Calculated properties

At the rev-vdW-DF2 level, the band of the Hf-C stretch of CH3 bonded to Hf (mixed with the torsion of OH bonded to Si; one mode per cell) at the reacting site after the step O-H* + Hf(MeCp)2Me(OMe) → O-Hf(MeCp)2Me* + MeOH on (101) surface of α-cristobalite SiO₂ with 4.9 Q³ silanols/nm² (cell area 1.6 nm²) (remark: the product may have lower forms) shows a d_avg of the bonds involved in the stretching mode of 2.271 Å.